Simulation summary

Within DFT (LDA), ZnCdP4 (Pc) (remark: doubtful: it includes the strain energy of another functional's geometry) is found to have a mixing energy relative to CdP2 and ZnP2 in the Pna21 structure of 14.20 meV/atom.